crystal  symmetry  theory  mixing energy relative to SnHg3Se4 and SnCd3Se4 in the I-42m structure [meV/atom]  reciprocal of the direction-averaged inverse hole effective mass [m_0]
SnCd2HgSe4  No. 82  DFT-PBEsol  2.078  0.668